DFT results

Compound, Symmetry, System, Functional, Mean nearest-neighbor separation [Å], Height difference between the highest and lowest nuclei in the film [Å], Shortest nearest-neighbor distance [Å]
orthorhombic CoNiGeSi, "Pmm2, #25", "(110) facet, 8.9 Å thick", DFT-r2SCAN, 2.321, 6.852, 2.223